Computed values

Calculations on Pb₃SnS₄(010) surface (space group P2₁/m, No. 11) (d_slab = 6.2 Å) with HSEsol yield an E_vac − E_CBM of 3.66 eV.

With r²SCAN, we obtain for Cr_Mn (site 1 of 2) in Mn₂FeTaO₆ (space group R3, No. 146) (1 out of 8) a lattice constant a of 5.213 Å, a length of lattice vector c of 14.02 Å, a mean distance between the dopant and its 6 nearest neighbours of 2.011 Å and a relative variation of the volume per atom of -0.295 %.